formula & system & method & remark & result \\
\hline
NiAl(110) (clean surface) & O atom (bonded to C and Ti) of intact adsorbed Ti(OMe)4, coverage 1.08 per nm² & PBEsol ΔSCF on r2SCAN+rVV10 geometries & its lab check passed, but had no case like this & O 1s XPS peak position on a Fermi-referenced binding-energy scale calibrated with one measured line 531.39 eV \\
amorphous Si2N2O with 1.7 NH2, 3.4 OH and 3.4 NH per nm² & O atom (in C2H4O; bonded to C, and to Si of the surface) of reacted MeCHO (turned into C2H6NO (with NH2 from the slab, on Si)), coverage 0.85 per nm² & HSE06 ΔSCF on r2SCAN+rVV10 geometries & its lab check passed, but had no case like this; one small patch, and a learned potential made the glass; the surface is metastable, as it has a lower form; other products may be lower & binding energy E$_{b}$ of the oxygen 1s level with respect to the vacuum level of the surface without adsorbates (calibrated to one measured line) 537.18 eV; binding energy offset of the oxygen 1s photoemission peak from the substrate's own peak 0.86 eV \\
O-precovered Ru(0001) (0.25 ML, hcp sites, 2×2) & surface O atom (bonded to 3 Ru, and to Hf of the adsorbate; 0.1 Å above the adsorbate-free surface's top heavy atom) beside intact adsorbed HfCp(NMe2)3, coverage 0.99 per nm² & RPBE ΔSCF on r2SCAN+rVV10 geometries & its lab check passed, but had no case like this & O 1s XPS peak position on a Fermi-referenced binding-energy scale calibrated with one measured line 530.70 eV \\
hydroxylated α-cristobalite SiO$_{2}$(101) (single silanols, 4.9 OH/nm²) & surface O atom (bonded to Si, and to Hf of the adsorbate; 0.4 Å below the adsorbate-free surface's top heavy atom) beside the adsorbed product of the step O-Hf(NEtMe)3* + O3 → O-Hf(NEtMe)2(NMeCHMe-OOOH)* (earlier: Hf(NEtMe)4 binds at O-H and loses NEtMe as HNEtMe), coverage 0.61 per nm² & r2SCAN ΔSCF on r2SCAN+rVV10 geometries & its lab check passed, but had no case like this; the product may have lower forms & binding energy E$_{b}$ of the oxygen 1s level with respect to the vacuum level of the surface without adsorbates (calibrated to one measured line) 536.36 eV; binding energy offset of the oxygen 1s photoemission peak from the substrate's own peak -1.61 eV; O 1s XPS shift due to initial-state effects, measured from the substrate's own peak -0.90 eV; screening component of the substrate-referenced oxygen 1s binding-energy shift -0.71 eV \\
fluorinated monoclinic HfO$_{2}$(001) surface with 7.6 bridging F atoms per nm² & surface O atom (bonded to 2 Hf, and to Hf of the adsorbate; 0.2 Å below the adsorbate-free surface's top heavy atom) beside intact adsorbed HfCl4, coverage 0.95 per nm² & HSE06 ΔSCF on r2SCAN+rVV10 geometries & its lab check passed, but had no case like this; one of several forms of this termination; the surface is metastable, as it has a lower form & binding energy E$_{b}$ of the oxygen 1s level with respect to the vacuum level of the surface without adsorbates (calibrated to one measured line) 536.61 eV; binding energy offset of the oxygen 1s photoemission peak from the substrate's own peak 0.13 eV \\
bare amorphous InGaZnO4 & surface O atom (bonded to Ga, Zn and In, and to Ti of the adsorbate; 1.7 Å below the adsorbate-free surface's top heavy atom) beside intact adsorbed TiCl4, coverage 0.86 per nm² & HSE06 ΔSCF on r2SCAN+rVV10 geometries & its lab check passed, but had no case like this; one small patch, and a learned potential made the glass & binding energy E$_{b}$ of the oxygen 1s level with respect to the vacuum level of the surface without adsorbates (calibrated to one measured line) 536.47 eV; binding energy offset of the oxygen 1s photoemission peak from the substrate's own peak 0.42 eV \\
clean (0001)-oriented α-Al$_{2}$O$_{3}$ surface & surface O atom (bonded to 2 Al, and to Si of the adsorbate; 0.2 Å above the adsorbate-free surface's top heavy atom) beside reacted SiCl4 (split into Cl3Si (on Al and O) and Cl (on Al)), coverage 0.73 per nm² & r2SCAN ΔSCF on r2SCAN+rVV10 geometries & its lab check passed, but had no case like this; other products may be lower & binding energy E$_{b}$ of the oxygen 1s level with respect to the vacuum level of the surface without adsorbates (calibrated to one measured line) 537.49 eV; binding energy offset of the oxygen 1s photoemission peak from the substrate's own peak 2.16 eV; O 1s XPS shift due to initial-state effects, measured from the substrate's own peak 2.01 eV; screening component of the substrate-referenced oxygen 1s binding-energy shift 0.15 eV \\
amorphous HfO2 on amorphous Al2O3 & mean line of the regular O atoms inside the amorphous Al2O3 in a stack & PBEsol ΔSCF on HSE06 geometries & one small model of the interface; the band offset between the layers probably has the wrong sign & O 1s BE vs. amorphous HfO$_{2}$ VBM (calibrated to one measured line) 529.37 eV \\
bare Cu(111) slab & O atom (bonded to C, and to Cu of the surface) of intact adsorbed acetone, coverage 1.14 per nm² & RPBE ΔSCF on r2SCAN+rVV10 geometries & - & O 1s XPS peak position on a Fermi-referenced binding-energy scale calibrated with one measured line 531.72 eV \\
Si(110), with one H on each top Si atom & O atom (in Cl2HMoO2; bonded to Mo) of reacted MoO2Cl2 (turned into Cl2HMoO2 (with H from the slab, on Si)), coverage 0.80 per nm² & PBEsol ΔSCF on r2SCAN+rVV10 geometries & its lab check passed, but had no case like this; other products may be lower; less sure, as electrons probably drifted into a level that the hole pulls down & binding energy E$_{b}$ of the oxygen 1s level with respect to the vacuum level of the surface without adsorbates (calibrated to one measured line) 535.92 eV \\
TiN(111), with a full layer of O in the places of the next N, and H on one O in three & surface O atom (bonded to 3 Ti; accepting an H bond from F; 0.1 Å below the adsorbate-free surface's top heavy atom; one of 2 alike) beside reacted hexafluorobutadiene (split into C4HF5 (with H from the slab, with no bond to the surface) and HF (with H from the slab, with no bond to the surface)), coverage 1.08 per nm² & r2SCAN ΔSCF on r2SCAN+rVV10 geometries & its lab check passed, but had no case like this; an idealized termination; other products may be lower & O 1s XPS peak position on a Fermi-referenced binding-energy scale calibrated with one measured line 530.21 eV \\
bare Rh(111) & O atom (in O3Ru; bonded to Ru) of reacted RuO4 (split into O3Ru (on Rh) and O (on Rh)), coverage 1.01 per nm² & RPBE ΔSCF on r2SCAN+rVV10 geometries & its lab check passed, but had no case like this; other products may be lower & O 1s XPS peak position on a Fermi-referenced binding-energy scale calibrated with one measured line 529.36 eV \\
a-HfO$_{2}$/1L-MoS$_{2}$ heterostructure & mean line of the regular O atoms inside the amorphous HfO2 in a stack & PBEsol ΔSCF on HSE06+D3(BJ) geometries & one small model of the interface & core-level O 1s binding energy (from the valence band maximum of monolayer MoS2, calibrated to one measured line) 529.02 eV \\
hydroxylated β-Ga2O3(010), with 5.8 terminal OH and 5.8 bridging OH per nm² & surface O atom (bonded to 2 Ga, and to Ga of the adsorbate; 1.7 Å below the adsorbate-free surface's top heavy atom; one of 2 alike) beside the adsorbed product of the step (O)2GaEt* + H2O → (O)2Ga(OH)* + C2H6 (earlier: GaEt3 binds at O-H and loses Et as C2H6, then the grafted group loses Et as C2H6 to another O-H), coverage 0.73 per nm² & r2SCAN ΔSCF on r2SCAN+rVV10 geometries & its lab check passed, but had no case like this; the product may have lower forms & binding energy E$_{b}$ of the oxygen 1s level with respect to the vacuum level of the surface without adsorbates (calibrated to one measured line) 535.70 eV; binding energy offset of the oxygen 1s photoemission peak from the substrate's own peak -0.04 eV; O 1s XPS shift due to initial-state effects, measured from the substrate's own peak -0.11 eV; screening component of the substrate-referenced oxygen 1s binding-energy shift 0.07 eV \\
monoclinic ZrO$_{2}$(010) slab contacted on both sides by TiN(001), with a surplus of 5.5 O atoms nm⁻² & O atom (bonded to 2 Ti at 1.93 to 2.07 Å and 1 Zr at 2.13 Å; 2.0 Å into the monoclinic ZrO2(010) from the electrode's outer plane) in a stack & PBEsol ΔSCF on r2SCAN geometries & atoms' shifts narrowly missed their lab check; one small model of the interface; the oxide's binding energies are probably too high & Fermi-level-referenced O 1s binding energy (calibrated with one measured line) 529.87 eV \\
bare Ir(111) slab & O atom (bonded to C, and to Ir of the surface) of intact adsorbed HCOOH, coverage 0.98 per nm² & r2SCAN ΔSCF on r2SCAN+rVV10 geometries & - & O 1s XPS peak position on a Fermi-referenced binding-energy scale calibrated with one measured line 532.25 eV \\
(0001)-oriented wurtzite-phase ZnO, surface-hydroxylated to 5.6 bridging OH groups/nm² & O atom (in C2H5O3Zn; bonded to H and O; accepting an H bond from O, donating an H bond to O) of the adsorbed product of the step O-ZnEt* + O3 → O-Zn(CH2CH2-OOOH)* (earlier: ZnEt2 binds at O-H and loses Et as C2H6), coverage 0.92 per nm² & PBEsol ΔSCF on r2SCAN+rVV10 geometries & its lab check passed, but had no case like this; the slab has an unscreened polarization field; the slab's own field lowers the top's lines by roughly 0.2 eV against the substrate's; the product may have lower forms; less sure, as electrons probably drifted into a level that the hole pulls down & binding energy E$_{b}$ of the oxygen 1s level with respect to the vacuum level of the surface without adsorbates (calibrated to one measured line) 535.84 eV; binding energy offset of the oxygen 1s photoemission peak from the substrate's own peak 2.32 eV \\
4H-SiC(0001), with one OH on each top Si atom & O atom (in ClMoO2; bonded to Mo; accepting an H bond from O; one of 2 alike) of the adsorbed product of the step O-H* + MoO2Cl2 → O-MoO2Cl* + HCl, coverage 1.02 per nm² & r2SCAN ΔSCF on r2SCAN+rVV10 geometries & its lab check passed, but had no case like this; an idealized termination; the product may have lower forms; less sure, as electrons probably drifted into a level that the hole pulls down & binding energy E$_{b}$ of the oxygen 1s level with respect to the vacuum level of the surface without adsorbates (calibrated to one measured line) 535.36 eV \\
gaseous trifluoroacetic acid (CF3COOH) & O atom (bonded to H and C), isolated molecule & r2SCAN ΔSCF on r2SCAN+rVV10 geometries & - & binding energy E$_{b}$ of the oxygen 1s level with respect to the vacuum level on a scale anchored to one measured peak 541.36 eV; E$_{B}$(O 1s) − E$_{B}$(O 1s of O bonded to 2 H in gas-phase H$_{2}$O) 1.46 eV; initial-state contribution to the oxygen 1s chemical shift from oxygen with 2 bonded hydrogen neighbours in H$_{2}$O vapour 2.46 eV; final-state effect on the O 1s core-electron binding energy shift from O bonded to 2 H in gaseous H$_{2}$O -1.00 eV \\
(001)-oriented monoclinic HfO$_{2}$ between two (111)-oriented TiN electrodes & O atom (bonded to 1 Hf at 2.06 Å and 3 Ti at 2.12 to 2.19 Å; 1.2 Å outside the electrode's outer plane) in a stack & PBEsol ΔSCF on r2SCAN geometries & atoms' shifts narrowly missed their lab check; one small model of the interface; the oxide's binding energies are probably too high & Fermi-level-referenced O 1s binding energy (calibrated with one measured line) 531.36 eV \\
bare W(110) slab & O atom (bonded to 3 W of the surface) of reacted NO (split into N (on W) and O (on W)), coverage 0.88 per nm² & r2SCAN ΔSCF on r2SCAN+rVV10 geometries & its lab check passed, but had no case like this; other products may be lower & O 1s XPS peak position on a Fermi-referenced binding-energy scale calibrated with one measured line 530.57 eV \\
hydroxyl-covered anatase TiO$_{2}$(001) with a terminal OH density of 4.7 × 10¹⁴ cm⁻² & surface O atom (bonded to Ti, and to Si of the adsorbate; accepting an H bond from O; 0.1 Å above the adsorbate-free surface's top heavy atom) beside the adsorbed product of the step O-H* + SiMe3(NMe2) → O-SiMe3* + HNMe2, coverage 0.78 per nm² & r2SCAN ΔSCF on r2SCAN+rVV10 geometries & its lab check passed, but had no case like this; the real surface's full reconstruction is left out; the product may have lower forms & binding energy E$_{b}$ of the oxygen 1s level with respect to the vacuum level of the surface without adsorbates (calibrated to one measured line) 536.28 eV; binding energy offset of the oxygen 1s photoemission peak from the substrate's own peak 0.63 eV; O 1s XPS shift due to initial-state effects, measured from the substrate's own peak -0.19 eV; screening component of the substrate-referenced oxygen 1s binding-energy shift 0.82 eV \\
a-HfO$_{2}$/a-SiO$_{2}$ MIM structure (TiN(001) electrodes, added O dose of 1.7 × 10¹⁴ atoms/cm²) & O atom (bonded to 2 Si at 1.59 to 1.64 Å with an angle of 143°; 3.4 Å into the amorphous SiO2 from the electrode's outer plane) in a stack & PBEsol ΔSCF on r2SCAN geometries & atoms' shifts narrowly missed their lab check; one small model of the interface; the oxide's binding energies are probably too high & Fermi-level-referenced O 1s binding energy (calibrated with one measured line) 532.44 eV \\
bare NiSi(010), in the setting Pnma, whose b is the shortest axis & O atom (bonded to C, and to Si of the surface) of intact adsorbed COS, coverage 0.89 per nm² & PBEsol ΔSCF on r2SCAN+rVV10 geometries & its lab check passed, but had no case like this; the thin slab distorts; the surface is metastable, as it has a lower form & O 1s XPS peak position on a Fermi-referenced binding-energy scale calibrated with one measured line 531.91 eV \\
hydroxylated hexagonal La2O3(0001), with 10.0 OH per nm² & surface O atom (bonded to 2 La, and to Hf of the adsorbate; 0.2 Å below the adsorbate-free surface's top heavy atom; one of 2 alike) beside the adsorbed product of the step O-H* + O-Hf(NEtMe)3* → (O)2Hf(NEtMe)2* + HNEtMe (earlier: Hf(NEtMe)4 binds at O-H and loses NEtMe as HNEtMe), coverage 0.83 per nm² & r2SCAN ΔSCF on r2SCAN+rVV10 geometries & its lab check passed, but had no case like this; one of several forms of this termination; the surface is metastable, as it has a lower form; the product may have lower forms; a little less sure, as it converged slowly & binding energy E$_{b}$ of the oxygen 1s level with respect to the vacuum level of the surface without adsorbates (calibrated to one measured line) 532.52 eV \\
amorphous Si$_{3}$N$_{4}$ slab terminated by NH$_{2}$ (4.3 nm⁻²) and NH (4.3 nm⁻²) & O atom (bonded to Ru, and to N of the surface) of intact adsorbed RuO4, coverage 0.86 per nm² & r2SCAN ΔSCF on r2SCAN+rVV10 geometries & its lab check passed, but had no case like this; one small patch, and a learned potential made the glass; the surface is metastable, as it has a lower form; a bond of the surface opens; less sure, as electrons probably drifted into a level that the hole pulls down & binding energy E$_{b}$ of the oxygen 1s level with respect to the vacuum level of the surface without adsorbates (calibrated to one measured line) 536.14 eV \\